At the DD-r2SCAN level, Cl on O's site next to N on O's site in alpha-Al2O3 in R-3c (in its lowest form at each charge) (remark: not checked against measurements) shows a relaxation volume (charge +2, Fermi level at the valence band top) of 14.2 Å³, a relaxation volume (charge +2, Fermi level at the conduction band bottom) of 30.3 Å³, a slope of the formation energy with tensile biaxial strain in the (001) plane (charge +2, Fermi level at the valence band top) of -260 meV/%, a slope of the formation energy with tensile strain under uniaxial stress along [100] (charge +2, Fermi level at the valence band top, minimum over orientations) of -120 meV/% and a slope of the formation energy with tensile strain under uniaxial stress along [100] (charge +2, Fermi level at the valence band top, maximum over orientations) of -58 meV/%. At the HSE06 level, a substitutional boron impurity at the silicon site in 3C-SiC (remark: not checked against measurements) shows an emission width at 300 K (electron capture at charge 0) of 0.62 eV.